Simulation summary

ZrSn₃S₈ (space group R3̄m, #166), Se dopant on a S site (next to 3 Sn), substituted fraction x = 1/16 by PBEsol -> substitution energy 0.16 eV
LiGaSe₂ (space group P4̄m2, #115), Cd dopant on a Li site, substituted fraction x = 1/8 by WC (remark: doubtful: it includes the strain energy of another functional's geometry) -> substitution energy 2.01 eV
Li₇Mg (space group P6̄m2, #187), Zn dopant on a Mg site, substituted fraction x = 1/6 by PET-MAD-S 1.6 (machine-learned potential) -> substitution energy -0.19 eV
α-Si₃N₄, S dopant on a N site (site 3 of 4), substituted fraction x = 1/16 by PBE+D3(BJ) (remark: doubtful: it includes the strain energy of another functional's geometry) -> substitution energy 4.81 eV
LuYO3 (space group P3m1), Ba substituting for Lu, under +1% of biaxial strain in the (0001) plane, 1 in 6 by PBEsol -> substitution energy 5.80 eV
In₆PAs₅ (space group P3m1, #156), Sb dopant on an As site (site 2 of 5), substituted fraction x = 1/20 by r2SCAN+D3(BJ)-ATM -> substitution energy 0.55 eV
Sc₅InN₆ (space group C2/m, #12), S dopant on a N site (next to 1 In and 5 Sc), substituted fraction x = 1/12 by LDA (remark: doubtful: it includes the strain energy of another functional's geometry) -> substitution energy 1.42 eV
HfZr2TiN4 (space group R3m), C substituting for N (next to 3 Hf and 3 Ti), 1 in 16 by MACE-MPA-0 (machine-learned potential) -> substitution energy 1.42 eV
BaSrNBr (space group R3m, #160), C dopant on a N site, substituted fraction x = 1/7 by PW91 (remark: doubtful: it includes the strain energy of another functional's geometry) -> substitution energy 3.76 eV
Si5C2Ge3 (space group Cm), Sb substituting for Ge (site 2 of 3), 1 in 9 by PBEsol -> substitution energy 1.13 eV
Ti₂Ru₃RhAl₂ (space group P4/mmm, #123), Mn dopant on a Rh site, substituted fraction x = 1/4 by PBEsol -> substitution energy 1.28 eV
Al4As3P (space group P-43m), Ni substituting for Al, 1 in 16 by r2SCAN -> substitution energy 2.41 eV
Ge₃Si₇ (space group Cm, #8), Al dopant on a Si site (site 6 of 7), substituted fraction x = 1/21 by r2SCAN (remark: doubtful: it includes the strain energy of another functional's geometry) -> substitution energy 0.81 eV
Pd₃Li₃Al₂ (space group Pmm2, #25), Ag dopant on a Pd site (site 1 of 2), substituted fraction x = 1/12 by LAK (remark: doubtful: it includes the strain energy of another functional's geometry) -> substitution energy 0.89 eV
SiP, Se substituting for P (site 3 of 3) in a sheet, 1 in 18 by LDA (remark: doubtful: it includes the strain energy of another functional's geometry) -> substitution energy 0.82 eV
GeCu2O4 (space group Fddd), Al substituting for Ge, 1 in 4 by PET-OMat-S (machine-learned potential) -> substitution energy -2.45 eV